[HISS] Ti2Ba3S7 (I4/mmm), 2 GPa (remark: doubtful): calculated energy band gap = 0.9 eV
[DFT-HSE06] K2RbNaOI2 (I4mm): calculated energy band gap = 2.5 eV
[GW (G0W0 from r²SCAN)] Zn2Cd3PbSe6 (Cm): calculated energy band gap = 2.2 eV
[DFT-HSE06] Cs2SnCl2I2 (I4/mmm): calculated energy band gap = 2.1 eV; vs observed: band gap 2.62 eV
[r²SCANh] ordered CdS0.25Se0.75 (Pm), (001) in-plane biaxial strain of +0.8%: calculated energy band gap = 1.7 eV
[DFT-HSE06] MnCr2 (Cmcm), (010) in-plane biaxial strain of -1.6%: calculated energy band gap = 0.0 eV
[DFT-PBEsol] CdPbSe2 (R-3m), under uniaxial strain of +2% in the [0001] direction, other dimensions fixed: calculated energy band gap = 0.3 eV
[DFT-HSE06] ordered PbHf0.5Ti0.5Se3 (P-1): calculated energy band gap = 0.6 eV